formula	symmetry	case	theory	remark	result
adsorbed Re6 cluster on an α-cristobalite SiO2(101) slab with areal densities of 2.4 nm⁻² for OSi(CH3)3 and 2.4 nm⁻² for OH	-	lowest total energy among the structures sampled, no cluster-surface reaction	PBEsol	the same calculation in r2SCAN+rVV10 missed its lab check; may include a change of the surface itself; an atom lies within the surface; rests on an intact structure that is metastable against reacting with the surface	formation energy per atom with respect to bulk metal 3.51 eV; cluster binding energy per atom with respect to atoms in vacuum (> 0 if bound) 5.28 eV; binding energy relative to separate adsorbed clusters of 4 and 2 atoms (positive if bound) 8.04 eV
Ge(111) surface with each topmost Ge atom bonded to one H atom	-	etch step (*Ge)2GeF2 + HCl(g) → (*Ge)GeClF2 + *GeH (HCl breaking the Ge-Ge back bond; once the site has reacted with 1 HF), 1.25 nm² supercell	HSE06-D3(BJ)//r2SCAN+rVV10	not checked against measurements	adsorption energy ΔE_ads of the unreacted species (more negative = more strongly bound) -0.32 eV; energy of the product state with respect to the non-interacting reactants -0.14 eV
orthorhombic Hf0.5Zr0.5O2 slab between the (111) surfaces of two TiN electrodes, with a further 5.6 O atoms per square nanometre	-	added C atom (bonded to 6 Ti at 2.05 to 2.10 Å; 1.1 Å into the electrode from the electrode's outer plane that the polarization points towards) at C on N's site (1.1 Å into the electrode from the electrode's outer plane that the polarization points towards) in a stack	LAK ΔSCF on r2SCAN geometries	atoms' shifts narrowly missed their lab check; one small model of the interface; the oxide has a head-to-head domain wall	C 1s BE (vs. EF, calibrated to one measured line) 282.48 eV
isolated Au_ad on Ti(0001) (biaxial tension, ε = 1.5%)	-	-	r2SCAN+rVV10	not checked against measurements	hopping barrier along the easiest diffusion direction 0.114 eV
monoclinic gallium oxide	-	bismuth-on-gallium substitution, charge +1, spin 1/2, on the Ga site with 6 O at a mean 2.00 Å, about Cs symmetry, nucleus: Ga with 6 O at 1.91 to 2.12 Å, 3.16 Å from the atom with the most spin, mean of 2 alike	HSE06	the isotropic part lacks core polarization	⁶⁹Ga isotropic hyperfine coupling -13.2 MHz; ⁶⁹Ga anisotropic hyperfine parameter b (A∥ = a + 2b) 0.28 MHz
InAlP2	P-4m2	Si on In's site	HSE06	a less sure level; may be too deep; this method missed its lab check	(1+/0) thermodynamic transition level above the valence band edge 2.18 eV; (1+/0) thermodynamic transition level below the conduction band edge 0.09 eV
gas-phase dissociative electron attachment e⁻ + Ge(OH)(iPr-amd) → Ge(iPr-amd)⁻ (rearranged) + OH	-	iPr-amd: N,N'-diisopropylacetamidinato	ωB97M-V//ωB97X-D3(BJ)	not checked against measurements	Eth (thermochemical, 0 K) 4.01 eV
H:Si(100)-2×1 with both atoms of every dimer singly terminated	-	reaction Si-H* + TaCl5 → Si-Cl* + TaHCl4 (ligand's swap with surface hydrogen), 1.18 nm² surface cell	r2SCAN+rVV10	-	outward dipole change Δμ per cell (TS − initial surface) -0.12 e Å; Hirshfeld charge on the reacting Si atom in the transition state 0.10 e; Hirshfeld charge on the reacting H atom in the transition state -0.15 e; Hirshfeld charge on the reacting Ta atom in the transition state 0.78 e; Hirshfeld charge on the reacting Cl atom in the transition state -0.09 e; reaction-induced change in the cell's outward surface dipole, with any gaseous byproduct removed, relative to the surface before the step -0.13 e Å
2H-aluminum nitride	-	scandium-on-aluminum substitution next to an aluminum vacancy, spin-3/2 center with charge 0, near-Cs symmetry	HSE06	-	total spin population on the Al atoms 0.02 electrons; total spin population on the N atoms 2.99 electrons; total spin population on the Sc atoms -0.01 electrons
Mg/Si co-substituted wurtzite AlN with cation-site fractions of 8.33% Mg and 8.33% Si	-	(0001) film with εxx = εyy = +1% in the film plane, one Al40Mg4Si4N48 SQS supercell, all dipoles reversed together via the layered hexagonal structure	LDA	the same calculation in r2SCAN+rVV10 missed its lab check; real films switch at far lower fields	Ec,int from the path's maximum slope, forward direction 31.7 MV/cm; intrinsic switching field from the maximum slope of the energy path, backward 31.7 MV/cm
gas-phase dissociative electron attachment e⁻ + Cr(CO)4(NCMe) → Cr(CO)3(NCMe)⁻ + CO	-	NCMe: acetonitrile	PBE0-D3(BJ)//ωB97X-D3(BJ)	not checked against measurements; the double hybrid and the other functionals disagree	Eth (thermochemical, 0 K) -0.31 eV
baddeleyite (zirconia)	-	aluminum-on-zirconium substitution next to a chlorine-on-oxygen substitution, charge +1, spin 1/2, on the O site with 3 Zr at a mean 2.09 Å, about C1 symmetry, nucleus: Zr with 7 O at 2.01 to 2.41 Å, 2.17 Å from the atom with the most spin	HSE06	this charge is never the stable one; the isotropic part is numerically unsure by about 3 MHz; the isotropic part lacks core polarization	zirconium-91 principal hyperfine coupling (smallest in magnitude) 10.8 MHz; zirconium-91 principal hyperfine coupling (intermediate in magnitude) 11.8 MHz; ⁹¹Zr principal hyperfine coupling constant of largest magnitude 12.5 MHz
the aqueous cleavage of the Si-O bond of SiF3-OAl(OH)3⁻ (a cluster model of a silicate of Al) by HF	-	3 further explicit waters, etchant at 1 mol/L, associative path	r2SCAN-D4/SMD//B3LYP-D4	this method missed its lab check; the metal has fewer neighbors than in many solids, so may react far more easily than its film; the metal may hold too few waters; forms with a further bridge, which can be much lower, were left out	free energy of activation ΔG_act (25 °C, max. rise from reactants or any prior minimum) 31.5 kJ/mol; log10 of the pseudo-first-order Eyring rate constant per bond in s⁻¹ at 25 °C and 1 mol/L etchant 7.3
4H-silicon carbide	-	boron-on-carbon substitution next to a gallium-on-silicon substitution, 4H polytype, charge -1, spin 1/2, on the hexagonal site of Si and the quasi-cubic site of C, about Cs symmetry, nucleus: Si with 3 C at 1.89 to 1.90 Å and 1 B at 1.91 Å, 1.91 Å from the atom with the most spin	PBEsol on HSE06 geometries	-	∫(ρ↑ − ρ↓) dV over the atom's Voronoi cell 0.014 electrons
NiCl2(10-14) carrying one additional NiCl2 formula unit	-	reaction Ni* + 2 Cl* + 2 H(Me2amd)(g) → Ni(Me2amd)2(g) + 2 HCl(g) (Me2amd = N,N'-dimethylacetamidinate) at the added Ni atom (originally bonded to 4 Cl), surface unit cell of 1.44 nm²	ωB97M-V//r2SCAN+rVV10	r2SCAN+rVV10 missed its lab check on which materials etch	total reaction energy per atom removed 2.00 eV
5-layer stack of H-MoTe2 in AbA BcB AbA CaC AbA stacking	-	registry given bottom first, anions in caps	rev-vdW-DF2	not checked against measurements; sensitive to the choice of valence shells	Eb per interface 22.83 meV Å⁻²
an extra Co atom in amorphous MgSiO3	-	charge +2, Fermi level at mid-gap, mean over cells' lowest sites	r2SCAN+rVV10 on r2SCAN geometries	not checked against measurements; a learned potential made the glass; the glass settled further in some cells	heat of solution relative to bulk Co 1.49 eV; E_sol vs. isolated Co atom -3.40 eV
As vacancy near the interface of pseudomorphic In0.5Al0.5As on In0.5Ga0.5As(001)	-	0.7 Å into the In0.5Ga0.5As from interface 1, at a site bonded to 1 Al + 1 Ga + 2 In	HSE06	one site in one model	spin-only total magnetic moment of the supercell, charge state +1 0.00 Bohr magnetons; closest In–In distance across the vacancy at charge +1 3.06 Å
clean MgO(100) after replacing O with 2 F at 5.7 nm⁻²	-	recoil ejection of MgF from the surface, Mg at z_top − 0.16 Å (z_top = highest atom), MgF kicked as one unit along the outward normal with its shared ligands, bonded to the surface via 1 Mg-O, 3 Mg-F and 2 F-Mg, A = 1.41 nm², T = 0 K, 16.85 eV recoil, single trajectory	r2SCAN molecular dynamics	-	spin magnetic moment within the atom-centered spheres of the MgF at 50.87 fs into the trajectory 0.00 Bohr magnetons; spin magnetic moment within the atom-centered spheres of the MgF at 61.46 fs into the trajectory 0.00 Bohr magnetons; spin magnetic moment within the atom-centered spheres of the MgF at 73.65 fs into the trajectory 0.00 Bohr magnetons; spin magnetic moment within the atom-centered spheres of the MgF at 89.45 fs into the trajectory 0.00 Bohr magnetons; spin magnetic moment within the atom-centered spheres of the MgF at 108.72 fs into the trajectory 0.05 Bohr magnetons; spin magnetic moment within the atom-centered spheres of the MgF at 131.62 fs into the trajectory 0.12 Bohr magnetons
single Co adatom on the Cu(100) surface alloy with 25 at.% Sb in the outermost layer	-	-	r2SCAN+rVV10	not checked against measurements; the adatom is metastable, as it's lower once it enters or rearranges the surface; it may sink or react before it hops; the added element's arrangement is assumed	Ea for exchange with a surface atom 0.167 eV
rock-salt PbSe	Fm-3m	Mn on Pb's site, with the pure elements as reservoirs	rev-vdW-DF2 with HSE06 band edges	not checked against measurements	formation energy for EF in the middle of the band gap 0.56 eV; preferred defect charge q with the electron chemical potential at mid-gap 0.00 e
Al(CH3)2I(ads) → Al(CH3)2(ads) + I(ads) on Al/Cu-terminated η2-CuAl(001) in the b < c < a axis setting	-	-	r2SCAN+rVV10//rev-vdW-DF2	the same calculation in rev-vdW-DF2 missed its lab check	intrinsic activation energy of the surface step, from the adsorbed reactant 0.41 eV; TS energy vs. gas-phase reactant -1.48 eV
underdense amorphous InGaZnO4 of density 5.53 g/cm³	-	mean spectrum of 64 random O atoms, 1 eV-broadened spectrum of the pristine material, energy-calibrated to the exp. ZnO peak	LAK with a full core hole on r2SCAN geometries	such values missed their lab check; a learned potential made the glass	leading-edge position of the O K-edge XAS at σ_abs = 0.25 Mb 531.89 eV; normalized first moment of the O K-edge XAS spectrum over 528–548 eV 538.50 eV; O K-edge XAS peak position (only peak) 534.2 eV
Hf0.5Zr0.5O2:Tb (Pca2₁, 6.25% cation-site substitution, 1.56% of O sites vacant for charge balance)	-	zero external stress, single Hf15Zr15Tb2O63 SQS cell, concerted ferroelectric switching by O migration across the cation layers via Pbcm	r²SCAN	not checked against measurements	ferroelectric switching barrier 155.0 meV per formula unit; energy difference between the reversed and initial states at fixed dopant positions 4.0 meV per formula unit; Psp (half the switching charge along c) 67.5 μC cm⁻²